We ran hybrid DFT (HSE06) on Zr2RuSi3 (P63/mmc) and found that its softest optical mode frequency at q = 0 (negative if unstable) is 128.1 1/cm.
When Al2BAs3 (Imm2) (+1.5% shear strain between [001] and [100]) is calculated with DFT-PBEsol, the softest optical mode frequency at q = 0 (negative if unstable) is 88.55 1/cm.
When tetragonal MnIr5Al4 intermetallic (P4/mmm) is calculated with MACE-MPA-0 (machine-learned potential), the softest optical mode frequency at q = 0 (negative if unstable) is 62.27 1/cm.
When hexagonal zirconium zinc tin carbide Zr4ZnSnC2 (P-6m2) is calculated with PET-OMat-S (machine-learned potential), the softest optical mode frequency at q = 0 (negative if unstable) is 54.69 1/cm.